{"compound": "YRhAuAg", "space_group": "Pmmm, no. 47", "system": "neutral Rh vacancy defect, 32-atom cell, from the pure elements", "method": "PET-OMat-S (machine-learned potential)", "formation energy E_f [eV]": 1.22}
{"compound": "TiCoGe2", "space_group": "P4/nmm", "system": "(100) surface, 9.2 Å film", "method": "DFT-PBEsol", "workfunction [eV]": 4.49}
{"compound": "MnCu3O4", "space_group": "Fmmm, no. 69", "method": "WC", "remark": "doubtful: it includes the strain energy of another functional's geometry", "alloy formation enthalpy from the P42/mmc parent compounds CuO and MnO [meV per atom]": -69.48}
{"compound": "Cd3Hg2S2Se3", "space_group": "R3m", "system": "Zn substituting for Cd (site 1 of 3), 11.1% Zn", "method": "vdW-DF3-opt1", "calculated HOMO-LUMO energy gap ΔE_HL [eV]": 0.000}
{"compound": "HfSeTe", "space_group": "C2/m", "system": "neutral Te vacancy, 36-atom cell", "method": "r²SCAN+D3(BJ)", "density of states within about 0.4 eV of the Fermi energy [states/eV per atom]": 0.317}
{"compound": "KPbP", "space_group": "P6_3mc, no. 186", "method": "DFT (LDA)", "remark": "doubtful: it includes the strain energy of another functional's geometry", "formation energy [eV/atom]": -0.30}
{"compound": "Pd5Al3", "space_group": "Pbam, no. 55", "system": "Li atom occupying an Al lattice site (8-fold site), 1 in 12", "method": "DFT-PBEsol", "substitution energy [eV]": 0.84}
{"compound": "Ag2Al", "space_group": "P4/nmm", "system": "(101) surface, 11.1 Å film", "method": "PET-OMAD-S (machine-learned potential)", "γ_surf [J m⁻²]": 1.11}
{"compound": "Sr3Al2O6 (tristrontium aluminate)", "space_group": "I4/mmm, no. 139", "method": "DFT-r2SCAN", "formation energy [eV/atom]": -3.17, "experiment": "Sr3Al2O6 (Pa-3): formation enthalpy -3544.7 kJ/mol (298 K)"}
{"compound": "Rh5Sn", "space_group": "Cmmm, no. 65", "system": "neutral Rh vacancy defect (site 3 of 3), 36-atom cell, Rh-rich", "method": "DFT-r2SCAN", "formation energy E_f [eV]": 1.62}
{"compound": "HfTi3C2N2", "space_group": "P4mm, no. 99", "method": "SevenNet-l3i5 (machine-learned potential)", "elastic modulus C44 [GPa]": 149.3, "polycrystalline Poisson's ratio ν (Hill average)": 0.241, "polycrystalline longitudinal sound velocity [km/s]": 8.018, "shear sound speed (polycrystalline) [km/s]": 4.685, "Debye temperature (elastic) [K]": 704.2}
{"compound": "Zr4AuGaN2", "space_group": "P-6m2, no. 187", "system": "neutral Ga vacancy defect, 32-atom cell, from the pure elements", "method": "r²SCAN+SOC", "remark": "doubtful: it includes the strain energy of another functional's geometry", "formation energy E_f [eV]": 2.96}
{"compound": "V2Mo2Si7Ge", "space_group": "Cm", "method": "DFT-r2SCAN", "shear sound speed (polycrystalline) [km/s]": 5.198, "Debye temperature (elastic) [K]": 721.4}
{"compound": "Sn5Ge3Te4", "space_group": "Cm, no. 8", "method": "DFT-HSE06", "density of states within about 0.4 eV of the Fermi energy [states/eV per atom]": 0.148}
{"compound": "Ga2B3P5", "space_group": "Cm", "method": "PET-OMat-S (machine-learned potential)", "formation energy [eV/atom]": -0.25}
{"compound": "V5Au", "space_group": "Cmmm, no. 65", "system": "(100) slab, 8.7 Å film", "method": "mBEEF", "density of states within about 0.2 eV of the Fermi energy [states/eV per atom]": 1.214}